Calculated properties

* Hf<sub>2</sub>ZrP (Cmcm, orthorhombic): r2SCAN meta-GGA volume-specific absorption cross-section σ<sub>abs</sub>/V of a small sphere in H₂O (400–700 nm) 14 μm²/μm³, volume-specific absorption cross-section σ<sub>abs</sub>/V of a small sphere in H₂O (700–1350 nm) 4.4 μm²/μm³
* NbO<sub>2</sub> (P2/c, monoclinic): r2SCAN meta-GGA occupation n_4d per Nb atom 2.8, E<sub>F</sub>-referenced center of mass of the occupied Nb 4d partial DOS -5.28 eV, occupation n_2p per O atom 4.8, E<sub>F</sub>-referenced center of mass of the occupied O 2p partial DOS -5.97 eV
* Ca<sub>3</sub>Au<sub>7</sub>Sn<sub>2</sub>Ge<sub>2</sub> (Imm2, orthorhombic): r2SCAN meta-GGA average QTAIM atomic volume of Ca 13.8 Å^3, average QTAIM atomic volume of Au 24.3 Å^3, average QTAIM atomic volume of Sn 22.6 Å^3, average QTAIM atomic volume of Ge 19.5 Å^3
* La5RhGe2 (Pbam): r2SCAN meta-GGA magnetization 0.039 T, spin polarization at E<sub>F</sub> -7 %
* BaGe<sub>2</sub>F<sub>6</sub> (C2/c, monoclinic): r2SCAN meta-GGA VB1–VB2 splitting 0.11 eV
* Tc<sub>6</sub>PdPt (P-6m2, hexagonal): r2SCAN meta-GGA E<sub>form</sub> -0.20 eV/atom
* K<sub>2</sub>PtI<sub>6</sub> (P4/mnc, tetragonal): r²SCAN+rVV10 shifted to the HSE06 gap static refractive index n(0) 2.59, ε<sub>∞</sub> 6.72, refractive index at a wavelength of 589 nm 3.30, static electronic birefringence 0.223, birefringence value (Δn) at λ = 589 nm 0.055, photon energy hν at the 1 per micron onset of direct absorption 1.59 eV
* Ca<sub>2</sub>HgAs<sub>2</sub> (Cmc2<sub>1</sub>, orthorhombic): r²SCAN+rVV10 shifted to the HSE06 gap theoretical absorption edge offset above E<sub>g</sub> 0.23 eV, photon energy hν at the 10 per micron onset of direct absorption 1.95 eV, linear absorption coefficient (direct transitions, 589 nm) 12 per μm, η<sub>max</sub> of an ideal 0.5 μm thick solar cell (direct transitions only) 25.4 %
* Fe3F8·2H2O (P-1): r²SCAN+U energy separation between the spin-up and spin-down valence band maxima 1.56 eV, opposite-spin conduction band edge above the CBM 0.01 eV
* CdCrO<sub>4</sub> (C2/m, monoclinic): r2SCAN meta-GGA first-neighbor distance r(Cr–O) 1.61 Å, first-neighbor distance r(Cd–O) 2.22 Å
* NiGe (C2/m, monoclinic): r2SCAN meta-GGA average net Bader charge per Ni atom -0.17 e, average net Bader charge per Ge atom 0.17 e
* Tm<sub>2</sub>O<sub>3</sub> (C2/m, monoclinic): r2SCAN meta-GGA C11 228 GPa, C12 141 GPa, C13 102 GPa, C22 308 GPa, C23 103 GPa, C33 344 GPa
* Sc2Se3 (Fddd): r2SCAN meta-GGA average net Bader charge per Sc atom 1.80 e, average net Bader charge per Se atom -1.20 e
* K<sub>2</sub>Y<sub>2</sub>NpS<sub>6</sub> (C2/m, monoclinic): r²SCAN+rVV10 electron effective mass along [010] 2.0 m_0, effective mass of electrons along the crystallographic a axis 5.6 m_0
* Ho<sub>2</sub>Zn<sub>17</sub> (R-3m, rhombohedral): r2SCAN meta-GGA average QTAIM atomic volume of Ho 17.2 Å^3, average QTAIM atomic volume of Zn 15.1 Å^3
* CsUVCl<sub>6</sub> (P312, trigonal): r²SCAN+U+rVV10 electron density-of-states effective mass 9.6 m_0, electron effective density of states (Nc) at 300 K 7.5e+20 cm^-3, energy of the next same-spin conduction band above the lowest conduction band 0.03 eV, ΔE from CBM to opposite-spin CBM 0.21 eV, m<sub>dh</sub>* 32 m_0, valence-band effective DOS at 300 K 4.6e+21 cm^-3
* CsRbZrO<sub>3</sub> (C2/c, monoclinic): r2SCAN meta-GGA average QTAIM atomic volume of Cs 36.6 Å^3, average QTAIM atomic volume of Rb 24.8 Å^3, average QTAIM atomic volume of Zr 11.8 Å^3, average QTAIM atomic volume of O 18.5 Å^3
* RbCoNpS<sub>3</sub> (P2<sub>1</sub>/m, monoclinic): r²SCAN+rVV10 centre of gravity of the occupied Np 5f states with respect to the top of the valence band -1.01 eV, occupation n_3p per S atom 4.7, centre of gravity of the occupied S 3p states with respect to the top of the valence band -3.35 eV
* FrMgNiF<sub>6</sub> (Imma, orthorhombic): r²SCAN+U mean Ni spin magnetic moment including the spin polarization it induces 1 μ_B
* WRh<sub>2</sub>Ir (Ama2, orthorhombic): r2SCAN meta-GGA worst-axis resistivity scaling figure of merit ρ<sub>0</sub> × λ 11.8 ×10⁻¹⁶ Ω m²
* Pd<sub>3</sub>Au<sub>12</sub>Zn (P4/mmm, tetragonal): r2SCAN meta-GGA ε<sub>2</sub> at 0.5 eV excluding the intraband (Drude) term 45, ε<sub>2</sub> at 0.75 eV excluding the intraband (Drude) term 27, ε<sub>2</sub> at 1 eV excluding the intraband (Drude) term 16, ε<sub>2</sub> at 1.25 eV excluding the intraband (Drude) term 15, ε<sub>2</sub> at 1.5 eV excluding the intraband (Drude) term 13, ε<sub>2</sub> at 2 eV excluding the intraband (Drude) term 10
* La<sub>2</sub>Pt<sub>4</sub>Ga<sub>3</sub>Ge (P-4m2, tetragonal): r2SCAN meta-GGA unscreened free-carrier plasma energy ħω_p 4.25 eV, smallest principal value of unscreened ħω_p 2.57 eV, first (lowest) plasmon energy 13.21 eV, plasmonic figure of merit −ε′/ε″ at 633 nm 0.48, total solar absorptance of an opaque surface 38 %, fraction of daylight transmitted by a 10-nm-thick film 36 %
* Ca<sub>3</sub>Cu<sub>2</sub>O<sub>4</sub>Br<sub>2</sub> (I4/mmm, tetragonal): r²SCAN+U+rVV10 theoretical energy band gap 1.19 eV
* Ti<sub>5</sub>TaRu<sub>4</sub> (P4/mmm, tetragonal): r2SCAN meta-GGA D(E<sub>F</sub>) 0.48 per eV per atom